First-principles data

MgHfNiZn (F-43m), (110) surface, 11.1 Å film; SCAN+rVV10; D(E) averaged from about 0.2 eV below to about 0.2 eV above EF 0.540 states/eV per atom
Ag3In2Sn2 (C2/m); r2SCAN+SOC; D(E) averaged from about 0.2 eV below to about 0.2 eV above EF 0.312 states/eV per atom
lanthanum ruthenium iron phosphide LaRuFeP2 (I-4m2), (100) facet, 7.8 Å thick layer; mTASK; D(E) averaged from about 0.2 eV below to about 0.2 eV above EF 0.534 states/eV per atom
Ti4MoIr3 intermetallic (I4/mmm), (100) facet, 4.4 Å thick layer; r2SCAN+SOC; D(E) averaged from about 0.2 eV below to about 0.2 eV above EF 0.712 states/eV per atom
strontium silver aluminum silicide SrAgAl2Si (Imm2); PBEsol; D(E) averaged from about 0.2 eV below to about 0.2 eV above EF 0.218 states/eV per atom; Voigt–Reuss–Hill shear modulus 48.60 GPa; VRH Young's modulus 118.7 GPa; Poisson's ratio (Hill) 0.222; longitudinal wave velocity of the polycrystalline aggregate 5.462 km/s; polycrystalline shear wave velocity 3.266 km/s
indium aluminum carbide InAl2C (P63/mmc), (10-10) facet, 10.8 Å thick layer; PBEsol; D(E) averaged from about 0.2 eV below to about 0.2 eV above EF 0.295 states/eV per atom
SrMgAg5 intermetallic, (100) surface slab, approximately 7 Å thick, with Au on the outermost Ag sites; PBEsol (remark: doubtful); D(E) averaged from about 0.2 eV below to about 0.2 eV above EF 0.392 states/eV per atom
NbPd7 intermetallic (I4/mmm), (100) facet, 9.8 Å thick layer; HSE06; D(E) averaged from about 0.2 eV below to about 0.2 eV above EF 0.404 states/eV per atom
Ti2RuAu (P4/mmm), (110) surface, 10.7 Å film; BEEF-vdW (remark: doubtful); D(E) averaged from about 0.2 eV below to about 0.2 eV above EF 1.066 states/eV per atom
CaRhSn2 intermetallic (Cmcm), (001) facet, 14.9 Å thick layer; r²SCAN (remark: doubtful); D(E) averaged from about 0.2 eV below to about 0.2 eV above EF 0.413 states/eV per atom
titanium vanadium tungsten nitride TiV2WN2 (Imm2), (100) facet, 7.9 Å thick layer; SCAN+rVV10; D(E) averaged from about 0.2 eV below to about 0.2 eV above EF 0.674 states/eV per atom
Nb2Se (C2/m), (100) surface, 6.9 Å film; PBEsol (remark: doubtful); D(E) averaged from about 0.2 eV below to about 0.2 eV above EF 0.616 states/eV per atom